According to r²SCAN+rVV10, the Ruddlesden-Popper phase Ba2ZrO4 ((001) film at -2% biaxial strain, space group I4/mmm, the ideal Ruddlesden-Popper cell's axes a ≤ b) (remark: this method missed its lab check; r2SCAN+rVV10 missed a lab check of how strain shifts anatase's soft mode) has a frequency of the a-polarised soft phonon of 126 cm-1, a soft-mode frequency (E ∥ b) of 126 cm-1, a frequency of the c-polarised soft phonon of 157 cm-1, a soft-mode dielectric strength normalised to the sum over all polar phonons (E ∥ a) of 0.52, a soft-mode fraction of the ionic dielectric constant along b of 0.52 and a c-axis soft-mode contribution normalized to the c-axis ionic dielectric constant of 0.48.
At the harmonic transition-state theory on r²SCAN+rVV10//rev-vdW-DF2 level, SiH3OC(CH3)(CHC(CH3)(O))(ads) → SiH2OC(CH3)(CHC(CH3)(O))(ads) + H(ads) on Pt(111) (remark: the same calculation in rev-vdW-DF2 missed its lab check on barriers; it probably has a faster way to split; the saddle is mainly another motion than the bond's breaking) shows a log10 of the backward rate constant in site⁻¹ s⁻¹ at 300 °C and unit coverages of -5.5 and a base-10 logarithm of the reactive sticking coefficient at 300 °C of 0.0.
According to optB88-vdW//r²SCAN+rVV10, tris(dimethylamino)silane adsorbed on a full inhibitor layer of (dimethylamino)trimethylsilane (bound by SiMe3(NMe2) → SiC5H14N* + ½ H2; 2.0 per nm²), less one molecule per cell, on clean tungsten (110) surface (1.48 nm² cell) (remark: not checked against measurements) has a molecular adsorption energy (negative if bound) of -1.41 eV.
At the r²SCAN+rVV10 level, rock-salt Al0.75Sc0.25N doped with 4.17 at.% Y (cation basis) (stress-free, one quasi-random Al34Sc12Y2N48 cell) shows a cell volume divided by the number of cation sites of 18.74 Å^3.